alpha-diantimony tritelluride, nanosheet, 1 layer by r2SCAN+D4 → electron effective mass 0.11 electron masses
rhombohedral ordered Na0.5Li0.5Ta0.5Nb0.5O3 in R3 by PBE (remark: doubtful) → electron effective mass 2.94 electron masses